a tetragonal HfTi<sub>2</sub>Ga<sub>2</sub>(100) slab in P4/mbm (3.6 Å thick) was studied in r²SCAN+SOC, where its calculated band gap equals 0.00 eV. Within HSE06, a monoclinic Hf<sub>2</sub>CoSn(100) slab in P2<sub>1</sub>/m (10.9 Å thick) is found to have a calculated band gap of 0.00 eV.